Calculated properties

[r²SCAN] Nb-Ni-Rh-In compound NbNiRhIn in F-43m: site moments (Nb) = 0.25 μB, site moments (Ni) = 0.55 μB, site moments (Rh) = 0.10 μB
[r²SCAN] FePtCu in P21/m: site moments (Fe) = 3.20 μB, site moments (Pt) = 0.31 μB, site moments (Cu) = 0.05 μB
[r²SCAN+rVV10] barium cerium neptunium sulfide (Ba2CeNpS6) in P21/c: site moments (Ce) = 0.05 μB, site moments (Np) = 2.88 μB
[r²SCAN+rVV10] lithium neptunium zirconium selenide (LiNpZrSe4) in Imma: site moments (Np) = 3.63 μB, site moments (Zr) = 0.08 μB
[r²SCAN] CeCuTeS in P21/c: site moments (Ce) = 1.00 μB
[r²SCAN] Nb6FeGa2 in P-62m: site moments (Fe) = 0.89 μB
[r²SCAN] manganese palladium rhodium oxide (MnPdRhO6) in P-31c: site moments (Mn) = 2.48 μB, site moments (Rh) = -0.41 μB, site moments (O) = -0.05 μB
[r²SCAN] Y-Hf-Rh compound YHfRh in C2/m: site moments (Y) = 0.08 μB, site moments (Hf) = 0.04 μB, site moments (Rh) = 0.04 μB
[r²SCAN] Ti-Co-Ni compound TiCo2Ni in P4/mmm: site moments (Ti) = -0.51 μB, site moments (Co) = 1.36 μB
[r²SCAN] barium copper vanadium sulfide (BaCuVS3) in Cmcm: site moments (Cu) = -0.06 μB, site moments (V) = 1.89 μB
[r²SCAN] V-Fe-Au compound VFe4Au in F-43m: site moments (V) = -2.41 μB, site moments (Fe) = 2.67 μB, site moments (Au) = 0.07 μB
[r²SCAN] Fe-Rh compound Fe4Rh5 in I4/mmm: site moments (Fe) = 3.25 μB
[r²SCAN] Ta-Nb-W-Mn compound TaNbWMn in F-43m: site moments (Ta) = -0.27 μB, site moments (Nb) = -0.31 μB, site moments (W) = 0.15 μB, site moments (Mn) = 1.40 μB
[r²SCAN] Ta-Co-Ir compound TaCo2Ir in P4/mmm: site moments (Ta) = -0.24 μB, site moments (Co) = 1.04 μB, site moments (Ir) = 0.10 μB
[r²SCAN] radium chromium nitride (RaCrN3) in P21/m: site moments (Cr) = 1.17 μB
[r²SCAN] Ti6Co5Pd in Immm: site moments (Pd) = 0.08 μB